First-principles data

Compound	Symmetry	Case	Theory	Remark	Work function [eV]
palladium monosilicide (PdSi)	Pnma, no. 62	free-standing (010) slab, 0.52 nm thick,, 3 atomic layers	PBEsol on rescaled r2SCAN geometries	this method missed its lab check on elements' work functions	4.63
OsAl	Pm-3m, no. 221	freestanding 0.59-nm-diameter nanowire oriented along the [100] direction, 6 atoms per repeat, as Al3Os3	RPBE on rescaled r2SCAN geometries	this method missed its lab check on elements' work functions	4.17
platinum dialuminide (PtAl2)	Fm-3m, no. 225	free-standing (100) slab, 0.79 nm thick,, 5 atomic layers, both faces Al-terminated	PBEsol on rescaled r2SCAN geometries	this method missed its lab check on elements' work functions	3.85